First-principles data

When a vacancy–vacancy defect pair ($\mathrm{V_{O}}$–$\mathrm{V_{O}}$) in hafnium oxide (space group Pca2$_1$, no. 29) (charge +1, spin 1/2, on the O site with 3 Hf at a mean 2.10 Å and the O site with 4 Hf at a mean 2.18 Å, about C1 symmetry, nucleus: Hf with 5 O at 2.01 to 2.20 Å, 3.92 Å from the atom with the most spin) is calculated with HSE06 (remark: hardly checked against measurements for such a metal; the electron may be partly the host's own; the orbital term is left out, and may be large; the isotropic part lacks core polarization), the isotropic component of the ¹⁷⁷Hf hyperfine tensor is -31.9 MHz and the ¹⁷⁷Hf anisotropic hyperfine parameter b (A∥ = a + 2b) is 6.78 MHz.